First-principles data

According to AM05, a P_Te center (site 4 of 4) in a sheet of ordered Zr0.5Ti0.5SeTe (1/12 substitution) has a DOS near E_F (about ±0.4 eV) of 0.288 states/eV per atom.
According to PBEsol, vanadium substituting for Zr (12-fold site) in zirconium telluride (Zr5Te4) (space group I4/m, no. 87) (1/15 substitution) has a DOS near E_F (about ±0.4 eV) of 0.607 states/eV per atom.
According to TM, CaAgGa4 (space group C2/m) has a DOS near E_F (about ±0.4 eV) of 0.348 states/eV per atom.
At the HISS level, a neutral V_P center (next to 2 Nb, 3 Ta and 1 W) in tantalum niobium tungsten phosphide (Ta4NbWP6) (space group Imm2, no. 44) (36-atom supercell) shows a DOS near E_F (about ±0.4 eV) of 0.239 states/eV per atom.
According to rev-vdW-DF2, a neutral Sn_i center in lanthanum tin phosphide (La8Sn5P) (space group I-4, no. 82) (28-atom supercell) has a DOS near E_F (about ±0.4 eV) of 0.754 states/eV per atom.
According to HSE06, a neutral Ru_Al center (next to 10 Al and 1 Ru) in RuNiAl12 intermetallic (space group Amm2, no. 38) (42-atom supercell) has a DOS near E_F (about ±0.4 eV) of 0.298 states/eV per atom.
At the rMS-RPBEl level, a W_Ta center in zirconium tantalum carbide (Zr3Ta2C5) (space group C2/m, no. 12) (1/6 substitution) shows a DOS near E_F (about ±0.4 eV) of 0.272 states/eV per atom.
According to r2SCAN+rVV10, a Si_Ge center (next to 4 Ir and 5 Ni) in iridium nickel germanide (IrNi3Ge2) (space group Pmc21, no. 26) (1/8 substitution) has a DOS near E_F (about ±0.4 eV) of 0.367 states/eV per atom.
According to optB88-vdW, In substituting for Au in Ni2AuSn4 (space group R-3m) (1 in 4) has a DOS near E_F (about ±0.4 eV) of 0.396 states/eV per atom.
According to PBEsol, a neutral Mn_Pt center in ZrMnPt2 intermetallic (space group P4/mmm, no. 123) (32-atom supercell) has a DOS near E_F (about ±0.4 eV) of 0.636 states/eV per atom, a spin polarisation of the electronic states near the Fermi level of -63.88 %, a total spin magnetic moment of the cell of 25.88 Bohr magnetons and a largest local spin magnetic moment μ_spin of 3.078 Bohr magnetons.
According to r2SCAN+SOC, Mo substituting for Zr in Zr2V3Al (space group R-3m) (12.5% Mo) has a DOS near E_F (about ±0.4 eV) of 1.346 states/eV per atom.
At the HSEsol level, monoclinic Pt3Si shows a DOS near E_F (about ±0.4 eV) of 0.196 states/eV per atom.